First-principles data

## Sb4SeTe5 (No. 12), ε_[100] = -1%, uniaxial
PET-OMAD-S (machine-learned potential) results
volume: 30.4 Å³/atom

## O16Pb2Zr7 (No. 148)
MACE-MPA-0 (machine-learned potential) results
shear modulus (Hill average): 70.81 GPa
Young's modulus (Hill average): 187.9 GPa
elastic constant C11: 269.9 GPa
elastic constant C12: 142.8 GPa
elastic constant C13: 129.8 GPa
elastic constant C33: 285.4 GPa

## C3Ti4 (No. 166)
PET-MAD-S 1.6 (machine-learned potential) results
formation energy: -0.68 eV/atom

## CuPt-ordered InGaP2 (R3m)
PET-OMAD-S (machine-learned potential) results
volume: 22.7 Å³/atom

## Ba2N4ScV (No. 99)
DFT (PBE) results
formation energy: -1.05 eV/atom

## HfS2Se6Sn3 (No. 156), (0001) biaxial strain, ε = +1.6%
GLLB-SC results
electron effective mass: 0.49 m_e

## Al3AsP2 (No. 8)
PET-OMat-S (machine-learned potential) results
shear modulus (Hill average): 43.92 GPa
Young's modulus (Hill average): 110.8 GPa
highest zone-centre vibration of the computed cell: 423.1 cm⁻¹
energy relative to the Imm2 order: 2.182 meV/atom

## MoNb (No. 65), (100) biaxial strain, ε = +3%
TPSS results
density of states within about 0.2 eV of the Fermi level: 0.728 states/eV per atom
mean Fermi velocity: 6.624 10⁵ m/s

## B2NP (P3m1)
DFT-LDA results
shear modulus (Hill average): 204.5 GPa
Young's modulus (Hill average): 472.7 GPa
elastic constant C11: 491.0 GPa
elastic constant C12: 88.54 GPa
elastic constant C13: 58.27 GPa

## Al2O6ScY (No. 164), (10-10) biaxial strain, ε = -2.4%
CHGNet 0.3.0 (machine-learned potential) results
volume: 11.1 Å³/atom

## GeSi7Ti4 (No. 5), ε_[001] = -1.2%, uniaxial
PET-OMat-S (machine-learned potential) results
volume: 14.3 Å³/atom

## C2Ge2PbSi3 (No. 35)
GFN1-xTB (tight binding) results
elastic Debye temperature: 376.5 K